Calculated properties

crystal; symmetry; functional; energy of formation [eV per atom]
lithium hexafluoroplumbate (Li2PbF6); P-31m, trigonal; SevenNet-l3i5 (machine-learned potential); -2.5